Computed values

A Si atom (in C3H9O4Si; bonded to 2 O and C, and to O of the surface) of the adsorbed product of the step O-SiHMe(OEt)* + O3 → O-SiMe(OEt)(OOOH)* (earlier: SiHMe(OEt)2 binds at O-H and loses OEt as EtOH) on hydroxylated α-cristobalite SiO2(101) (single silanols, 4.9 OH/nm²) (adsorbate coverage of 0.61 per nm²) was studied in r²SCAN+rVV10 (remark: the product may have lower forms), where its shortest Si-O bond distance equals 1.64 Å, its max. Si-O bond distance equals 1.68 Å, its d(Si–C) equals 1.83 Å, its distance from adsorbate Si to the bonded surface O atom equals 1.61 Å and its height above the topmost non-hydrogen atom of the adsorbate-free surface equals 1.2 Å. A Si atom (bonded to 4 O, and to O of the surface) of intact adsorbed Si(OEt)4 on clean (-111)-oriented monoclinic ZrO2 surface (adsorbate coverage of 0.75 per nm²) was studied in r²SCAN+rVV10, where its shortest Si-O bond distance equals 1.68 Å, its max. Si-O bond distance equals 1.74 Å, its distance from adsorbate Si to the bonded surface O atom equals 1.74 Å and its height above the topmost non-hydrogen atom of the adsorbate-free surface equals 1.3 Å.